[r²SCAN+rVV10] Mg₂PdSr(130) slab (space group Cmcm, no. 63): vacuum work function = 3.3 eV
[r2SCAN] C54 Ge₂Ti(131) slab (space group Fddd, no. 70): vacuum work function = 4.3 eV
[PBE] Cu₂Th(101̄1) slab (space group P6/mmm, no. 191): vacuum work function = 3.5 eV
[r²SCAN+rVV10] BaPt₂Zr(001) slab (space group Pmmn, no. 59): vacuum work function = 2.3 eV
[r2SCAN] Pt₃Rb₂Tl₅(0001) slab (space group P6/mmm, no. 191): vacuum work function = 1.2 eV
[PBE] Re2B (space group I4/mcm), (211) surface: vacuum work function = 5.0 eV
[r²SCAN+rVV10] BaIrP(110) slab (space group P2₁3, no. 198): vacuum work function = 2.0 eV
[PBE] LiPt2Sn (space group Fm-3m), (110) surface: vacuum work function = 4.3 eV
[r²SCAN+rVV10] CsTiPt5Pb2 (space group P4/mmm), (001) surface: vacuum work function = 1.6 eV
[r²SCAN+rVV10] GaTeTh(001) slab (space group P4/nmm, no. 129): vacuum work function = 4.6 eV
[r²SCAN+rVV10] Ba₂Sb(110) slab (space group I4/mmm, no. 139): vacuum work function = 2.0 eV
[r²SCAN+rVV10] AcPtSi(001) slab (space group P4/nmm, no. 129): vacuum work function = 2.7 eV
[PBE] CsIn₃Lu₂(001) slab (space group I4/mmm, no. 139): vacuum work function = 1.9 eV
[PBE] AlB2-type ScB2 (space group P6/mmm), (0001) surface: vacuum work function = 3.1 eV; vs measured: ScB2 (P6/mmm): work function = 2.8 eV (Richardson value, stabilized emission, A = 4.6 A/cm2/K2, thermionic emission)
[r²SCAN+rVV10] Ba₄Ge₄H(001) slab (space group Pmmn, no. 59): vacuum work function = 1.8 eV
[r2SCAN] B27-BTi(001) slab: vacuum work function = 3.5 eV